orthorhombic Cr<sub>3</sub>O<sub>8</sub> [Pnnm] by r²SCAN+U → elastic stiffness C11 28.7 GPa, elastic stiffness C12 14.5 GPa, elastic stiffness C13 24.3 GPa, elastic stiffness C22 51.2 GPa, elastic stiffness C23 28.0 GPa, elastic stiffness C33 179 GPa